monoclinic Ni2Ti4As3 (P2_1/m, No. 11) by r2SCAN+rVV10 => formation enthalpy -0.9 eV atom⁻¹
CoCaSi2O6 pyroxene by derived from displacements and Berry phases for the dielectric response (r2SCAN+U) => lowest polar transverse optical phonon frequency ωTO 121 cm⁻¹
cubic GaPdBa (P2_13, No. 198) by r2SCAN, for the best-conducting or the mean polarisation (remark: above a zero of ε1 at 1.00 eV that is too damped to count) => energy ħω_pl of the lowest plasma resonance (highest-conductivity or mean polarisation) 8.45 eV
monoclinic MoY2O6 (C2/c, No. 15) by r2SCAN+U => magnetic moment 0.0 Bohr magnetons per atom
tetragonal BeZnTe2 (I-42d, No. 122), temperature: 300 by r2SCAN+rVV10 => highest principal lattice thermal conductivity (LTC) at 300 K from an r2SCAN phonon BTE calculation 17.16 W/(m K), Tr(κL)/3 of the isotopically pure material at 300 K (BTE, r2SCAN functional) 17.72 W/(m K), four-phonon contribution to the total scattering rate of heat-carrying phonons at 300 K (BTE, r2SCAN) 9.7 %, phonon MFP at 50% of cumulative κL at 300 K from the Boltzmann transport equation with r2SCAN 201.0 nm, κ_lat along the a axis at 300 K from the phonon Boltzmann equation in r2SCAN 17.16 W/(m K), b-axis lattice thermal conductivity at 300 K from the Boltzmann transport equation with r2SCAN 17.16 W/(m K)
monoclinic Sc2GeTe4 (C2/m, No. 12) by HSE06 => theoretical Eg^dir 1.27 eV
monoclinic Ag2CO3, (10-1) face by r²SCAN => ionization potential 4.9 eV
monoclinic Ga3Mg3Li (C2/m, No. 12), (010) face by r²SCAN => WF 3.9 eV